In4AlGaAs2Sb4 [No. 8] / DFT-PBE (remark: doubtful: it includes the strain energy of another functional's geometry) / ΔH_mix relative to In2AlAsSb2 (Imm2) and In2GaAsSb2 (Imm2): 0.062 meV atom⁻¹